Computed values

- Y2AuSi2 in P4/mbm: r2SCAN reflectance at a wavelength of 450 nm 47 %, reflectance at a wavelength of 550 nm 50 %, reflectance at a wavelength of 633 nm 45 %, reflectance at a wavelength of 650 nm 45 %
- RhGeS3 in P21/m: r2SCAN+rVV10 reflectance at a wavelength of 450 nm 44 %, reflectance at a wavelength of 550 nm 41 %, reflectance at a wavelength of 633 nm 46 %, reflectance at a wavelength of 650 nm 46 %
- NaPt3O6 in Cmmm: HSE06 calculated E_g 0.00 eV
- LaAgGa in Imm2: r2SCAN density of states at the Fermi energy 0.44 per eV per atom
- Pd4Zn3In in R-3m: r2SCAN interband ε_2 at 0.5 eV 53, interband ε_2 at 0.75 eV 18, interband ε_2 at 1 eV 9.3, interband ε_2 at 1.25 eV 6.2, interband ε_2 at 1.5 eV 4.6, interband ε_2 at 2 eV 5.3
- Hf3Ti in Pmm2: r2SCAN calculated E_g 0.00 eV
- Ca2Rh3PtSb4 in P-4m2, 121Sb Mössbauer spectroscopy: r2SCAN ⟨δ⟩ relative to InSb 1.66 mm/s
- palladium monotelluride in R-3m: r2SCAN+rVV10 real part of the relative permittivity at 633 nm -17, imaginary relative permittivity (2nk) at 633 nm 12